DFT results

* wurtzite AlN (P63mc), Cl on N's site, charge +1, spin 1/2, about Cs symmetry, nucleus: Al with 4 N at 1.85 to 1.92 Å, 4.84 Å from the atom with the most spin: HSE06 (remark: the isotropic part lacks core polarization) principal ²⁷Al hyperfine value (smallest in size) 21.1 MHz, principal ²⁷Al hyperfine value (middle in size) 21.6 MHz, principal ²⁷Al hyperfine value (largest in size) 24.9 MHz
* corundum (alumina), P at the Al position, charge -1, spin 1/2, about C3 symmetry, nucleus: Al with 6 O at 1.87 to 1.98 Å, 3.18 Å from the atom with the most spin: HSE06 (remark: the isotropic part lacks core polarization) principal ²⁷Al hyperfine value (smallest in size) -3.93 MHz, principal ²⁷Al hyperfine value (middle in size) -6.80 MHz, principal ²⁷Al hyperfine value (largest in size) -6.80 MHz